{"formula": "Au₂Cu₅Ge", "sg": "I4/mmm, no. 139", "xc": "r2SCAN", "DOS at EF [per eV per atom]": 0.29}
{"formula": "In₅CuPd₆", "sg": "Immm, no. 71", "xc": "r2SCAN", "unscreened Drude ħω_p [eV]": 6.99, "lowest of the three principal unscreened plasma energies [eV]": 6.63, "energy of the lowest plasmon mode [eV]": 11.80, "plasmonic FOM (−Re ε/Im ε) at 633 nm": 1.2, "fraction of incident sunlight absorbed by an opaque specimen [%]": 28, "visible light transmission (VLT) through a 10 nm film [%]": 55}
{"formula": "NpAgNaCl₆", "sg": "P3̄1c, no. 163", "xc": "r²SCAN+U", "magnetic moment per atom [μB/atom]": 0.33}
{"formula": "Nb₂CrO₆", "sg": "P4₂/mnm, no. 136", "xc": "r²SCAN+U", "modulus of elasticity in shear [GPa]": 109, "Young modulus [GPa]": 284, "ν": 0.30, "mass per unit volume [g/cm^3]": 5.52, "bulk modulus of elasticity [GPa]": 237, "universal anisotropy factor AU": 1.3}
{"formula": "VKBr₂F₄", "sg": "C2/m, no. 12", "xc": "r²SCAN + spin-orbit coupling", "band gap Eg including spin-orbit coupling (r2SCAN) [eV]": 1.01}
{"formula": "CsSnSeS2", "sg": "P-1", "xc": "r²SCAN+rVV10", "average Bader charge of Cs [e]": 0.82, "average Bader charge of Sn [e]": 1.57, "average Bader charge of Se [e]": -0.45, "average Bader charge of S [e]": -0.97}
{"formula": "NaGdFeH6", "sg": "F-43m", "xc": "r2SCAN", "E above hull [meV atom⁻¹]": 0.0, "E_coh [eV per atom]": 3.13, "mass per unit volume [g/cm^3]": 5.02}
{"formula": "Al₅Ga₆Mg", "sg": "C2/m, no. 12", "xc": "r2SCAN", "R(450 nm) [%]": 92, "R(550 nm) [%]": 92, "R(633 nm) [%]": 92, "R(650 nm) [%]": 92}
{"formula": "CaMgB12", "sg": "P4/mmm", "xc": "r2SCAN", "B 2p electron count per atom (filled states)": 2.6, "occupied B 2p band center relative to the valence band maximum [eV]": -4.77}
{"formula": "BiNb₂Ti", "sg": "Cmcm, no. 63", "xc": "r2SCAN", "second-order elastic constant C44 [GPa]": 25.0, "second-order elastic constant C55 [GPa]": 60.0, "second-order elastic constant C66 [GPa]": 32.2}
{"formula": "Pt₂YbSi₂", "sg": "I4/mmm, no. 139", "xc": "r2SCAN", "interband ε2 at 3 eV": 6.7, "interband ε2 at 5 eV": 7.6}
{"formula": "Ta2GeB", "sg": "P63/mmc", "xc": "r2SCAN", "mean imaginary dielectric constant ε₂ due to interband transitions at wavelengths of 800 to 2500 nm": 19}